Simulation summary

When orthorhombic lanthanum dicarbide in #63 is calculated with r²SCAN, the enthalpy of formation is -0.22 eV atom⁻¹. When LaC2 (I4/mmm) is measured, the formation enthalpy is -17 kcal/mol (298 K).
When Rb2AuBrF8 in Immm is calculated with G0W0 with spin-orbit coupling, the computed band gap is 6.26 eV.
We ran PET-OMAD, harmonic, on a structure that the potential relaxed and DFT didn't on orthorhombic AuSrBaLi in #59 and found that its lowest zone-center optical phonon frequency (MLIP, imaginary shown as negative) is 26 cm^-1, its highest zone-centre mode wavenumber from an ML force field neglecting LO/TO splitting is 300 cm^-1, its MLIP-predicted frequency of the softest cell-doubling mode (negative for an unstable mode) is 13 cm^-1, its frequency of the most unstable phonon mode with a machine-learned interatomic potential (negative, or 0 if all modes are stable) is 0 cm^-1, its highest phonon wavenumber calculated with a machine-learning force field is 310 cm^-1 and its mean phonon frequency ⟨ω⟩ (MLIP) is 114 cm^-1.
When trigonal Al2SrSi2 in #164 is calculated with anisotropic Eliashberg theory in PBEsol, the superconducting critical temperature Tc (anisotropic Migdal–Eliashberg) is 0.0 K. In experiments on Al2SrSi2 (122 type), the superconducting temperature is 4.6 K (synthesized at high pressure).
We ran HSE06 on rhombohedral TaAcRa2O6 in #148 and found that its magnetic moment is 0.00 μB/atom.
When hexagonal In2OsZr6 in #189 is calculated with r²SCAN, the theoretical density is 8.06 g/cm³, the energy above the lowest-energy combination of other phases is 36 meV per atom, the E_coh is 5.58 eV atom⁻¹ and the density of states at the Fermi level is 1.07 per eV per atom.
When tetragonal calcium titanium oxide in #127 is calculated with r²SCAN, the theoretical density is 4.03 g/cm³, the energy above the lowest-energy combination of other phases is 25 meV per atom and the E_coh is 6.48 eV atom⁻¹. When CaTiO3 (Pnma) is measured, the density is 4.1 g/cm³ (293 K).
When tetragonal SnI2·2H2O in #119 is calculated with r²SCAN, the smallest splitting between the lowest and next conduction bands near the conduction band minimum is 0.00 eV, the minimum energy spacing between the highest and second-highest valence bands near the band edge is 1.69 eV and the average in-plane hole effective mass (r2SCAN) is 0.09 m0.
We ran Boltzmann equation in r2SCAN on La2ReO5 in I4/m and found that its relative coherence contribution to the lattice thermal conductivity at 300 K (BTE, r2SCAN) is 7 % and its orientation-averaged phonon thermal conductivity at 300 K from r²SCAN Boltzmann transport calculations is 6.11 W m⁻¹ K⁻¹.
We ran r²SCAN on LiLuTl2 in F-43m and found that its enthalpy of formation is -0.02 eV atom⁻¹.
We ran r2SCAN+rVV10 with independent particles and HSE06's gap, at long wavelengths on hexagonal SrCs2P6 in #175 and found that its long-wavelength birefringence in the independent-particle approximation is 0.587 and its static refractive index in the independent-particle approximation is 2.59.
When tetragonal manganese difluoride in #137 is calculated with r2SCAN+U, the enthalpy of formation is -2.93 eV atom⁻¹. In the lab, MnF2 (P42/mnm) shows a formation enthalpy of -189 kcal/mol, or -2.73 eV/atom (single crystal, 298 K).
We ran phonons alone in r2SCAN, at 300 K on Y3AlBr3 in Pm-3m and found that its electron λ_mfp (300 K, r2SCAN) is 15.1 nm.
We ran HSE06 on orthorhombic AuLiSe in #63 and found that its V/N is 23.2 Å3/atom.
We ran HSE06, on the structure from r2SCAN on cubic MgRa2F6 in #225 and found that its ion-clamped dielectric constant from the HSE06 hybrid functional is 2.37.
We ran HSE06 on pyrite-type MgSe2 and found that its computed band gap is 2.64 eV.